FePd$_3$Cu(001) slab (Cmcm, orthorhombic), 5.8-Å-thick slab by DFT (PBEsol) → mean nearest-neighbor separation 2.544 Å, height difference between the highest and lowest nuclei in the film 3.889 Å, shortest interatomic distance 2.510 Å